Calculated properties

| Formula | Space group | System | Theory | Remark | Result | lab value |
|---|---|---|---|---|---|---|
| CdPb3S3Se | No. 160 | - | DFT-HSE06 | - | effective mass of electrons 0.63 m_0 | - |
| BaSrCuO2Se | No. 139 | - | DFT (LDA) | doubtful: it includes the strain energy of another functional's geometry | formation energy per atom -2.01 eV atom⁻¹ | - |
| yttrium gallium oxide YGaO3 | No. 54 | - | WC | - | calculated electronic band gap 3.57 eV | - |
| Cs2Ag2HfS4 | C222 | - | DFT (LDA) | - | calculated electronic band gap 1.75 eV | - |
| W4Nb3Mo intermetallic | No. 8 | (001) in-plane biaxial strain of +0.75% | DFT-r2SCAN | - | maximum first-shell bond length around tungsten 2.814 angstrom; (001) out-of-plane strain -0.720 % | - |
| Rb2ZnCl2Br2 | No. 139 | - | r²SCAN+rVV10 | - | formation energy per atom -1.85 eV atom⁻¹ | - |
| hafnium tantalum carbide Hf3TaC | No. 221 | - | DFT-PBEsol | - | formation energy per atom -0.23 eV atom⁻¹ | - |
| scandium silicide ScSi | No. 62 | - | DFT-HSE06 | - | calculated electronic band gap 0.00 eV | ScSi (Cmcm): band gap 0 eV (metallic, no gap) |